First-principles data

When BaSr3Li3AgAs4 (space group No. 8) is calculated with PET-MAD-S 1.6 (machine-learned potential), the shear modulus (Hill average) is 33.35 GPa, the Young's modulus (Hill average) is 79.91 GPa, the highest zone-centre vibration of the computed cell is 416.2 cm⁻¹, the energy of mixing from Ba4Li3AgAs4 and Sr4Li3AgAs4 in the Imm2 structure is 3.953 meV/atom, the Poisson's ratio (Hill average) is 0.198 and the longitudinal speed of sound in a polycrystal is 4.384 km/s. When NbNiAg (space group No. 194) is calculated with DFT (PBEsol), the volume is 15 Å³ per atom. When Mg3ZnSeTe3 (space group Cm) (-1.5% biaxial strain in the (100) plane) is calculated with hybrid DFT (HSE06), the longest distance from Se to its first shell of neighbours is 2.615 Å and the strain normal to the (100) plane is 1.095 %. We ran SG4 on Cu2P (space group No. 225) and found that its bulk modulus is 141 GPa. When SrMg7O8 (space group No. 156) is calculated with BEEF-vdW, the elastic constant C33 is 140.3 GPa, the elastic constant C44 is 46.28 GPa, the Poisson's ratio (Hill average) is 0.322, the longitudinal speed of sound in a polycrystal is 7.179 km/s, the transverse speed of sound in a polycrystal is 3.680 km/s and the elastic Debye temperature is 517.1 K. We ran SevenNet-0 (machine-learned potential) on TiV2Ru (space group No. 216) and found that its lowest optical phonon at the zone centre (negative if imaginary) is 59.36 cm⁻¹. We ran hybrid DFT (HSE06) on Sn3CSi (space group No. 160) and found that its energy of formation is 0.6 eV per atom. When In4GaSb5 (space group No. 160) is calculated with DFT (r2SCAN), the volume is 34 Å³ per atom.